| Crystal | Space group | Case | Theory | Remark | Result |
|---|---|---|---|---|---|
| NbAl3 | I4/mmm | D022 structure, in shear on (001) along [010], other stresses relaxed | GGA-PBEsol | not checked against measurements; in r2SCAN an instability sets in before the peak | critical engineering shear strain at the stress peak 31.5 % |
| a-In–Ga–Zn–O with cation ratio In:Ga:Zn = 4:2:3 | - | Zn atom (bonded to 4 O; to 5 O without the defect; 3.50 Å from the defect) at an O vacancy with one H 2.8 Å away (charge -1; as H on metal; the missing O was bonded to 3 In; the metals nearest to the vacant site are In at 1.9 Å, In at 2.0 Å, In at 2.5 Å, In at 3.1 Å and In at 3.2 Å) | HSE06 on r2SCAN geometries | such values missed their lab check; a learned potential made the glass; metals trap two of the electrons, and in HSE06 such forms are almost never as stable as charge +1; the sign means little, as η is near 1 | C_Q(⁶⁷Zn) -14.2 MHz |
| corundum (Al2O3) | - | Si_{Al} defect, spin-polarized, total moment 0 μB at charge state -1 and 1 μB at charge state -2 | DD-r2SCAN | it has rearranged away from the named sites | double acceptor level (-/2-) above Ev 8.80 eV; double acceptor level (-/2-) below Ec 1.35 eV |
| zircon (ZrSiO4) | - | P_{Si}–P_{Si}, charge +1, spin 1/2, about Cs symmetry, nucleus: O with 1 P at 1.52 Å and 2 Zr at 2.27 to 2.34 Å, 2.27 Å from the atom with the most spin | PBEsol on HSE06 geometries | this charge is never the stable one | ¹⁷O A_iso 6.09 MHz; ¹⁷O anisotropic hfi parameter (A∥ − a)/2 -0.36 MHz; e²qQ/h for ¹⁷O -4.92 MHz; spin density integrated over the atom's Voronoi cell 0.027 electrons |
| a 2-atom Ir cluster on bare monoclinic WO3(001) | - | lowest form found, unreacted with the surface | rev-vdW-DF2 | the same calculation in r2SCAN+rVV10 missed its lab check; an atom lies within the surface | per-atom dissociation energy of the supported cluster into isolated adatoms 0.35 eV; E_(N−1) + E1 − EN (adsorbed clusters and isolated adatom) 0.70 eV; formation energy per atom relative to the bulk metal 3.32 eV; Eb/n relative to isolated gas-phase atoms (positive = bound) 4.39 eV |
| gaseous AgC10H17N2 in the saturated vapor over solid Ag4(C10H17N2)4 (C10H17N2 has SMILES CC1(C)CC2CC(C)(C)[N-]C2=N1) | - | molecular crystal, space group Fddd, 2 formula units per primitive cell, an ordered model of a disordered crystal | r2SCAN+rVV10//rev-vdW-DF2 | the same calculation in rev-vdW-DF2 missed its lab check on differences between like compounds; melting and decomposition are ignored | mole fraction at T(P_vap = 1 Torr) 4.3e-11 |
| gas-phase ligand-exchange reaction ScHCl2 + AlH3 → ScH2Cl + AlH2Cl | - | - | collision-limit rate theory on r2SCAN-D4//ωB97X-D3(BJ) | not checked against measurements; no saddle was found, and the real rate may be far lower; the pair may be trapped as a complex | log10 of an upper bound on the high-pressure-limit rate coefficient in cm³ molecule⁻¹ s⁻¹ at 100 °C -18.3; log10 of an upper bound on the high-pressure-limit rate coefficient in cm³ molecule⁻¹ s⁻¹ at 200 °C -16.2; log10 of an upper bound on the high-pressure-limit rate coefficient in cm³ molecule⁻¹ s⁻¹ at 300 °C -14.9; log10 of an upper bound on the high-pressure-limit rate coefficient in cm³ molecule⁻¹ s⁻¹ at 400 °C -13.9 |
| ZnCl2 bulk phase | Pna21 | etch reaction ZnCl2(s) + 2 Htfac(g) → Zn(tfac)2(g) + 2 HCl(g) (tfac = trifluoroacetylacetonate) | HSE06-D3(BJ)//r2SCAN+rVV10 | only r2SCAN+rVV10 has a lab check's verdict | overall energy of reaction per atom etched 1.90 eV |